- amorphous SiBCN containing 8 atomic percent hydrogen (modeled as Si₂₈B₂₄N₅₄C₈H₁₀), reaction Si-C + HF → Si-F + H-C of one molecule with one Si-C bond, scission of a representative 1.96 Å bond, with 3 N and 1 C around the attacked silicon and 1 B and 3 Si around the leaving carbon, whose other bonds lie 80°, 108° and 134° from it: PBE0-D3(BJ) on r2SCAN+rVV10 geometries (remark: the glass is a bond-switching model; this glass's gap and easiest reactions may be those of defects; the molecule splits at another bond first) calculated E_g (supercell, Γ, product state) 3.87 eV
- amorphous hydrogenated silicon nitride (SiN:H) with 20 atomic percent hydrogen (simulation cell Si₄₄N₆₂H₂₆), reaction Si-H + H2S → Si-SH + H2 of one molecule with one Si-H bond, single representative site, d(Si–H) = 1.47 Å, attacked Si coordination: 1 H + 3 N, leaving H coordination: 1 Si: PBE0-D3(BJ) on r2SCAN+rVV10 geometries (remark: the glass is a bond-switching model) calculated band gap at Γ of the host cell before the molecule is added 5.71 eV, calculated HOMO–LUMO gap of the reactant-complex cell at Γ 5.75 eV, calculated E_g (supercell, Γ, product state) 5.77 eV
- GeS₂ in the amorphous state, reaction Ge-S + H2O → Ge-OH + H-S of one molecule with one Ge-S bond, one typical bond, r = 2.26 Å, θ(Ge–S–Ge) = 82°, nearest neighbors of attacked Ge: 4 S, of leaving S: 2 Ge: PBE0-D3(BJ) on r2SCAN+rVV10 geometries (remark: a learned potential made the glass) calculated band gap at Γ of the host cell before the molecule is added 3.29 eV, calculated HOMO–LUMO gap of the reactant-complex cell at Γ 3.29 eV, calculated transition-state band gap at Γ 3.32 eV, calculated E_g (supercell, Γ, product state) 3.29 eV
- Al₂O₃ in the amorphous state, reaction Al-O + HBr → Al-Br + H-O of one molecule with one Al-O bond, one bond chosen as representative, 1.74 Å long, coordination 4 O at the attacked Al and 3 Al at the leaving O, angles to the bond at that O 114° and 116°: r2SCAN+rVV10 (remark: a learned potential made the glass; the highest of 2 saddles; the attacked bond doesn't fully break; a higher saddle may lie on the way; the search may have missed a lower form) calculated transition-state band gap at Γ 3.63 eV
- Si₂N₂O in the amorphous state, reaction Si-O + HBr → Si-Br + H-O of one molecule with one Si-O bond, attack at the Si of one SiO3N1 unit, 1.6 Å bond taken as typical, leaving O shared by 2 Si with a bridging angle of 145°: PBE0-D3(BJ) on r2SCAN+rVV10 geometries (remark: a learned potential made the glass; the attacked bond doesn't fully break) calculated transition-state band gap at Γ 4.61 eV, calculated E_g (supercell, Γ, product state) 5.04 eV
- BPSG with an atomic ratio B:P:Si = 3:2:14 (modeled as Si₂₈B₆P₄O₇₅), reaction P-O + HF → P-F + H-O of one molecule with one P-O bond, local environment of one typical 1.56 Å bond: 4 O around the attacked P, 1 P and 1 Si around the departing O, with a 134° bond angle at the latter: PBE0-D3(BJ) on r2SCAN+rVV10 geometries (remark: the glass is a bond-switching model) calculated band gap at Γ of the host cell before the molecule is added 7.73 eV, calculated HOMO–LUMO gap of the reactant-complex cell at Γ 7.81 eV, calculated E_g (supercell, Γ, product state) 7.86 eV
- amorphous Ta2O5, reaction Ta-O + H2 → Ta-H + H-O of one molecule with one Ta-O bond, at one 2.02 Å bond picked as typical, with the attacked Ta bonded to 6 O, and the leaving O to 2 Ta at an angle of 167° to the bond: PBE0-D3(BJ) on r2SCAN+rVV10 geometries (remark: a learned potential made the glass; reducing the cations instead may be far more favourable; the attacked bond doesn't fully break) calculated E_g (supercell, Γ, product state) 5.47 eV
- amorphous hydrogenated silicon carbonitride (a-SiCN:H) containing 39 at.% hydrogen (Si₃₆N₂₂C₂₈H₅₄ model), reaction Si-H + CH3OH → Si-OCH3 + H2 of one molecule with one Si-H bond, at a 1.5 Å scissile bond chosen as representative, where the attacked silicon has 1 H, 1 N and 2 C ligands and the leaving hydrogen binds 1 Si: PBE0-D3(BJ) on r2SCAN+rVV10 geometries (remark: the glass is a bond-switching model) calculated band gap at Γ of the host cell before the molecule is added 5.49 eV, calculated HOMO–LUMO gap of the reactant-complex cell at Γ 5.57 eV, calculated transition-state band gap at Γ 5.50 eV, calculated E_g (supercell, Γ, product state) 5.52 eV